Simulation summary

NbRuAg₂O₆ (C2) (double counting: following, kelvin: 600) was studied in PBEsol+DMFT at 600 K, where its relative DMFT spectral weight of the magnetic ions at the poorer gap edge (taken as 0 for no gap or a gap set by a wide band) equals 23 %.
CrAlLa₂O₆ (R3̄) (double counting: following, kelvin: 600) was studied in PBEsol+DMFT at 600 K, where its relative DMFT spectral weight of the magnetic ions at the poorer gap edge (taken as 0 for no gap or a gap set by a wide band) equals 77 % and its site-averaged persistent magnetic moment μ_Cr in DMFT equals 2.9 μB.
Within PBEsol+DMFT at 1200 K with a fixed double counting, Fe₅Zr (F4̄3m) (double counting: fixed, kelvin: 1200) is found to have a relative DMFT spectral weight of the magnetic ions at the poorer gap edge (taken as 0 for no gap or a gap set by a wide band) of 0.0 %.
cubic monostrontium ruthenate (j: 0.2, double counting: following, kelvin: 600) was studied in PBEsol+DMFT at 600 K with J = 0.2 eV, where its relative DMFT spectral weight of the magnetic ions at the poorer gap edge (taken as 0 for no gap or a gap set by a wide band) equals 0.0 %.
Within PBEsol+DMFT at 600 K, CoSbOF₅ (P2/c) (double counting: following, kelvin: 600) is found to have a relative DMFT spectral weight of the magnetic ions at the poorer gap edge (taken as 0 for no gap or a gap set by a wide band) of 3 % and a site-averaged persistent magnetic moment μ_Co in DMFT of 2.9 μB.
Be₂NiMn (Fm3̄m) (double counting: fixed, kelvin: 600) was studied in PBEsol+DMFT at 600 K with a fixed double counting, where its relative DMFT spectral weight of the magnetic ions at the poorer gap edge (taken as 0 for no gap or a gap set by a wide band) equals 0.0 %.
Within PBEsol+DMFT at 600 K, chromium trichloride (P6₃/mcm) (double counting: following, kelvin: 600) is found to have a relative DMFT spectral weight of the magnetic ions at the poorer gap edge (taken as 0 for no gap or a gap set by a wide band) of 66 % and a site-averaged persistent magnetic moment μ_Cr in DMFT of 3.0 μB.
manganous bicarbonate (C2/c) (double counting: following, kelvin: 600) was studied in PBEsol+DMFT at 600 K, where its relative DMFT spectral weight of the magnetic ions at the poorer gap edge (taken as 0 for no gap or a gap set by a wide band) equals 1 % and its site-averaged persistent magnetic moment μ_Mn in DMFT equals 4.9 μB.
CrAlMgO₄ (Imma) (double counting: following, kelvin: 600) was studied in PBEsol+DMFT at 600 K, where its relative DMFT spectral weight of the magnetic ions at the poorer gap edge (taken as 0 for no gap or a gap set by a wide band) equals 82 % and its site-averaged persistent magnetic moment μ_Cr in DMFT equals 2.9 μB.
Mn₃NaO₄ (C2/m) was studied in PBEsol+DMFT at 600 K, where its relative DMFT spectral weight of the magnetic ions at the poorer gap edge (taken as 0 for no gap or a gap set by a wide band) equals 0.0 % and its site-averaged persistent magnetic moment μ_Mn in DMFT equals 4.5 μB.
Within PBEsol+DMFT at 600 K with a fixed double counting, Ni₂MgC (P4/mmm) (double counting: fixed, kelvin: 600) is found to have a relative DMFT spectral weight of the magnetic ions at the poorer gap edge (taken as 0 for no gap or a gap set by a wide band) of 0.0 %.
Within PBEsol+DMFT at 600 K with a fixed double counting, BiNi₉ (P4/mmm) (double counting: fixed, kelvin: 600) is found to have a relative DMFT spectral weight of the magnetic ions at the poorer gap edge (taken as 0 for no gap or a gap set by a wide band) of 0.0 %.
Mn₂BaN₂ (I4/mmm) (double counting: following, kelvin: 600) was studied in PBEsol+DMFT at 600 K, where its relative DMFT spectral weight of the magnetic ions at the poorer gap edge (taken as 0 for no gap or a gap set by a wide band) equals 61 %.
FeZnO₃ (R3) (double counting: following, kelvin: 600) was studied in PBEsol+DMFT at 600 K, where its relative DMFT spectral weight of the magnetic ions at the poorer gap edge (taken as 0 for no gap or a gap set by a wide band) equals 13 %.
CsRbPd2Cl6 (Fm-3m) (double counting: following, kelvin: 600) was studied in PBEsol+DMFT at 600 K, where its relative DMFT spectral weight of the magnetic ions at the poorer gap edge (taken as 0 for no gap or a gap set by a wide band) equals 0.0 %.
Within PBEsol+DMFT at 600 K with a fixed double counting, In₇Ni₈Co (Cm) (double counting: fixed, kelvin: 600) is found to have a relative DMFT spectral weight of the magnetic ions at the poorer gap edge (taken as 0 for no gap or a gap set by a wide band) of 0.0 %.
Within PBEsol+DMFT at 600 K with a fixed double counting, MnScSb (P6̄2m) (double counting: fixed, kelvin: 600) is found to have a relative DMFT spectral weight of the magnetic ions at the poorer gap edge (taken as 0 for no gap or a gap set by a wide band) of 0.0 %.
GaPt₄Co₂ (C2/m) (double counting: fixed, kelvin: 600) was studied in PBEsol+DMFT at 600 K with a fixed double counting, where its relative DMFT spectral weight of the magnetic ions at the poorer gap edge (taken as 0 for no gap or a gap set by a wide band) equals 0.0 % and its site-averaged persistent magnetic moment μ_Co in DMFT equals 1.4 μB.
Within PBEsol+DMFT at 600 K with a fixed double counting, Fe₃Mn₅Hf₄ (Amm2) (double counting: fixed, kelvin: 600) is found to have a relative DMFT spectral weight of the magnetic ions at the poorer gap edge (taken as 0 for no gap or a gap set by a wide band) of 0.0 %.
Ni₄TiAs₂ (P4₂/mnm) (double counting: fixed, kelvin: 600) was studied in PBEsol+DMFT at 600 K with a fixed double counting, where its relative DMFT spectral weight of the magnetic ions at the poorer gap edge (taken as 0 for no gap or a gap set by a wide band) equals 0.0 %.
cobalt fluorosilicate (R3̄) (double counting: following, kelvin: 1200) was studied in PBEsol+DMFT at 1200 K, where its relative DMFT spectral weight of the magnetic ions at the poorer gap edge (taken as 0 for no gap or a gap set by a wide band) equals 90 %.
rock salt manganese monoxide (u: 8.0, double counting: following, kelvin: 600) was studied in PBEsol+DMFT at 600 K with U = 8 eV, where its relative DMFT spectral weight of the magnetic ions at the poorer gap edge (taken as 0 for no gap or a gap set by a wide band) equals 0.0 %.
Ni₈La (R3̄m) (u: 7.4, double counting: fixed, kelvin: 600) was studied in PBEsol+DMFT at 600 K with U = 7.4 eV and a fixed double counting, where its relative DMFT spectral weight of the magnetic ions at the poorer gap edge (taken as 0 for no gap or a gap set by a wide band) equals 0.0 %.
Within PBEsol+DMFT at 1200 K, FeK₂RbO₄ (Fmm2) (double counting: following, kelvin: 1200) is found to have a relative DMFT spectral weight of the magnetic ions at the poorer gap edge (taken as 0 for no gap or a gap set by a wide band) of 39 %.
dimanganese trioxide (R3̄) (u: 6.8, double counting: following, kelvin: 600) was studied in PBEsol+DMFT at 600 K with U = 6.8 eV and no U on the anions, where its relative DMFT spectral weight of the magnetic ions at the poorer gap edge (taken as 0 for no gap or a gap set by a wide band) equals 40 %.
Co₃Y (R3̄m) (double counting: fixed, kelvin: 600) was studied in PBEsol+DMFT at 600 K with a fixed double counting, where its relative DMFT spectral weight of the magnetic ions at the poorer gap edge (taken as 0 for no gap or a gap set by a wide band) equals 0.0 %.
FeB-type manganese monoboride (double counting: fixed, kelvin: 600) was studied in PBEsol+DMFT at 600 K with a fixed double counting, where its relative DMFT spectral weight of the magnetic ions at the poorer gap edge (taken as 0 for no gap or a gap set by a wide band) equals 0.0 %.
PdYO₂ (R3̄m) (double counting: following, kelvin: 600) was studied in PBEsol+DMFT at 600 K, where its relative DMFT spectral weight of the magnetic ions at the poorer gap edge (taken as 0 for no gap or a gap set by a wide band) equals 0.0 %.
Within PBEsol+DMFT at 600 K, Mn₂Mg₅O₇ (I4/mmm) (double counting: following, kelvin: 600) is found to have a relative DMFT spectral weight of the magnetic ions at the poorer gap edge (taken as 0 for no gap or a gap set by a wide band) of 0.0 %.
ThCrS₃ (Pnma) (u: 5.8, double counting: following, kelvin: 600) was studied in PBEsol+DMFT at 600 K with U = 5.8 eV, where its relative DMFT spectral weight of the magnetic ions at the poorer gap edge (taken as 0 for no gap or a gap set by a wide band) equals 53 %.
beta-lithium iron dioxide (double counting: following, kelvin: 600) was studied in PBEsol+DMFT at 600 K, where its relative DMFT spectral weight of the magnetic ions at the poorer gap edge (taken as 0 for no gap or a gap set by a wide band) equals 41 %.
Within PBEsol+DMFT at 600 K with a fixed double counting, ThCr2Si2-type Co₂BaAs₂ (double counting: fixed, kelvin: 600) is found to have a relative DMFT spectral weight of the magnetic ions at the poorer gap edge (taken as 0 for no gap or a gap set by a wide band) of 0.0 %.